Calculated properties

DFT (r2SCAN) predicts that a regular As-As bond with added S near the interface of Al2O3 on As-terminated In0.5Ga0.5As(001) (1.2 Å into the In0.5Ga0.5As from interface 1, the upper As-terminated (001) face of In0.5Ga0.5As against Al2O3) (remark: one site in one model; the passivant doesn't stay bonded at the defect; includes a wider rearrangement of the stack; the same calculation in HSE06 missed its lab check) has a +1/0 CTL relative to the In0.5Ga0.5As VBM of 0.01 eV.